Calculated properties

With DFT-HSE06, we obtain for a (110)-oriented surface of tetragonal La$_{5}$SiTe$_{4}$ (No. 87) (14.2-Å-thick slab) a work function φ of 2.8 eV.